## iron monoboride (FeB) [No. 62]
DFT (PBEsol) results
maximum distance from Fe to its first-shell neighbors: 2.127 angstrom

## Fe3Co2Ni7 [Amm2]
DFT (PBEsol) results
maximum distance from Fe to its first-shell neighbors: 2.485 angstrom

## BFN (Ba2FeNbO6) [No. 38]
DFT (PBE) results
maximum distance from Fe to its first-shell neighbors: 2.267 angstrom

## lanthanum orthoferrite (LaFeO3) [No. 62]
DFT (PBEsol) results
maximum distance from Fe to its first-shell neighbors: 1.932 angstrom